With PET-OMat-S (machine-learned potential), we obtain for Cu13Pd2 (space group P-1) ((001)-plane biaxial strain: +3%, cell clamped out of plane) a strain-induced change in total energy of 20.36 meV atom⁻¹ and a direction-averaged in-plane stress σip (positive for tension) of 8.111 GPa. With r²SCAN, we obtain for Cu2GeSe3 (space group Cc) (sheared by +1.2% between the [100] and [010] axes) a strain-induced change in total energy of 0.337 meV atom⁻¹ and a shear stress component of 0.415 GPa. Calculations on rhombohedral perovskite AlLaO3 with LDA yield a harmonic average of the effective mass of holes over crystal directions of 1.610 m_e. With HSE06, we obtain for GeSiCSn (space group I212121) (+2% uniaxial deformation along [010], cell otherwise fixed) a mean NN distance of 2.144 Å, a minimum first-shell coordination distance d_min of C of 1.939 Å and a maximum distance from C to its first-shell neighbors of 1.939 Å. With PBEsol, we obtain for K2Sb2TeSe3 (space group P1) (fixed Rb2Sb2TeSe3 cell) (remark: doubtful) a harmonic average of the effective mass of holes over crystal directions of 1.484 m_e. Calculations on ZrSi5C6 (space group P-4m2) with PBEsol yield an electron band mass of 0.84 m_e. Calculations on AgAuGa2Se4 (space group I-4) (+1.5% uniaxial strain along [100]) with PBEsol yield a V/N of 24.5 Å^3/atom. Calculations on Cr2MoWC2 (space group Pm) with HSE06 yield a calculated bandgap of 0.00 eV.